Ta3Al [Pm-3n] was studied in r2SCAN, where its elastic tensor component C11 equals 328 GPa, its elastic tensor component C12 equals 115 GPa and its elastic tensor component C44 equals 15.8 GPa.
Ba1 O10 Si3 Y2 [P2₁/m, No. 11] was studied in r2SCAN, where its elastic tensor component C11 equals 157 GPa, its elastic tensor component C12 equals 71.4 GPa, its elastic tensor component C13 equals 72.3 GPa, its elastic tensor component C22 equals 132 GPa, its elastic tensor component C23 equals 57.5 GPa and its elastic tensor component C33 equals 225 GPa.
Within r2SCAN+rVV10, LaAuSnTe₃ (lanthanum gold tin telluride) [P2₁/m, No. 11] is found to have an elastic tensor component C44 of 17.2 GPa, an elastic tensor component C55 of 15.9 GPa, an elastic tensor component C66 of 41.3 GPa, an elastic tensor component C15 of -7.3 GPa, an elastic tensor component C25 of -3.1 GPa and an elastic tensor component C35 of -10.7 GPa.
Within r2SCAN, MgSc4S5 [I4/m] is found to have an elastic tensor component C16 of 22.5 GPa.